Cs₂LiRhF₆ in P-3m1, +2% strain along [11-20], no Poisson relaxation by PET-MAD-S 1.6 (machine-learned potential) => energy relative to the unstrained cell 0.959 meV/atom, uniaxial stress, positive in tension 0.874 GPa
Ni₆CoSi₇ in P4/mmm by DFT (r2SCAN) => volume 10.9 Å³/atom
rutile tin dioxide, -3% biaxial strain parallel to (100) by hybrid DFT (HSE06) => theoretical smallest direct gap 3.345 eV, hole mass (harmonic mean over directions) 1.565 m_e, energy relative to the unstrained cell 20.81 meV/atom, mean in-plane stress, positive in tension -9.242 GPa; vs measured: unstrained SnO2 (tetragonal, P42/mnm): band gap 3.6 eV
LaAlP₂O₆ in R-3m, in the unit cell of LaAlB₂O₆ by PBEsol+D3(BJ) => theoretical band gap 3.22 eV
C₃₁H₁₉N₃ in Cc by HSE06+D3(BJ) => theoretical band gap 3.15 eV
CuBeSe₂ in I-42d, uniaxial strain ε = +0.5% along [110] by PET-OMat-S (machine-learned potential) => volume 19.0 Å³/atom
TiVPtTe6 in Cm by HSE06+D3(BJ) => net magnetic moment 0.20 μB/atom
Nb₃Mo₂VC₂N₄ in Cm by DFT (PBEsol) => density of states within about 0.4 eV of the Fermi level 0.379 states/eV per atom
Sc3HfCo4 in Pmmm, +1.5% biaxial strain in the (001) plane, other dimensions held by DFT (PBEsol) => mean distance to the nearest neighbour 2.665 Å, shortest distance from Hf to its first shell of neighbours 2.634 Å, longest distance from Hf to its first shell of neighbours 2.713 Å
Ti₂CrRuN₄ in P-6m2 by r2SCAN-L => formation energy -0.74 eV/atom
C₄H₉PO₄Se in Pc by r2SCAN+D3(BJ) => formation energy -0.48 eV/atom
Ta₂Sn₂S₇Se in P3m1, at 1 gigapascals by r2SCAN+D3(BJ)-ATM+SOC => volume 21.1 Å³/atom